compound	system	theory	remark	log10 of the net rate per site in s⁻¹, ignoring competing reactions (150 °C)	log10 of the net rate per site in s⁻¹, ignoring competing reactions (250 °C)	log10 of the net rate per site in s⁻¹, ignoring competing reactions (350 °C)
amorphous Al₂O₃ surface bearing 7.2 OH groups per nm²	reaction [C2H3O2]* + AlMe2(OiPr) → Me* + [C2H3O2]AlMe(OiPr)* (AlMe2(OiPr) = isopropoxodimethylaluminium) at a full inhibitor layer of acetic acid (bound by AcOH + OH* → C2H3O2* + H2O; 5.4 per nm²), surface cell area 1.11 nm², p = 10 Pa	transition-state theory on ωB97M-V//r2SCAN+rVV10	not checked against measurements; one patch of a glass that a learned potential made; the product can fall back, so it assumes a further step that takes 1 s; the reference layer relaxed to a lower form; the slab has a lower form; with estimated vibrations	-20.9	-20.5	-20.2
amorphous SiO₂ with a methylated surface, used as a model of SiOCH, having 2.8 Si-CH₃ and 1.4 OH per square nanometer	reaction [C4H9O3P]H* + Hf(NMe2)4 → [C4H9O3P]Hf(NMe2)3* + HNMe2 (Hf(NMe2)4 = tetrakis(dimethylamido)hafnium) at a full inhibitor layer of butylphosphonic acid (bound by BuPO3H2 + OH* → PC4H10O3* + H2O; 0.7 per nm²), surface cell area 1.45 nm², p = 10 Pa	transition-state theory on r2SCAN+rVV10	not checked against measurements; from a constrained structure, not a true saddle; one patch of a glass that a learned potential made; the slab may have a lower form; with estimated vibrations	4.1	3.6	2.4
amorphous HfO₂ surface bearing 6.7 OH groups per nm²	reaction [C2H3O2]* + Hf(MeCp)2Me(OMe) → Me* + [C2H3O2]Hf(MeCp)2(OMe)* (Hf(MeCp)2Me(OMe) = methoxo(methyl)bis(methylcyclopentadienyl)hafnium) at a full inhibitor layer of acetic acid (bound by AcOH + OH* → C2H3O2* + H2O; 6.7 per nm²), less one molecule per cell,, surface cell area 1.19 nm², p = 10 Pa	transition-state theory on HSE06-D3(BJ)//r2SCAN+rVV10	not checked against measurements; one patch of a glass that a learned potential made; the product can fall back, so it assumes a further step that takes 1 s; with estimated vibrations	-24.1	-22.8	-21.9
a-Si₃N₄ surface bearing 4.3 NH₂ groups and 4.3 NH groups per nm²	reaction Ru(C6H6)(chd) → Ru(C6H6)* + chd (Ru(C6H6)(chd) = (benzene)(1,3-cyclohexadiene)ruthenium) at a full inhibitor layer of acetylacetone (enol) (bound by Hacac + NH2* → C5H7O2* + NH3; 3.4 per nm²), surface cell area 1.16 nm², p = 10 Pa	transition-state theory on HSE06-D3(BJ)//r2SCAN+rVV10	not checked against measurements; a structure isn't fully relaxed; from a constrained structure, not a true saddle; its edge-sharing tetrahedra may be unusually reactive; one patch of a glass that a learned potential made; other bonds change too; the final products' energy is unknown; the slab has a lower form; with estimated vibrations	-84.0	-68.1	-57.3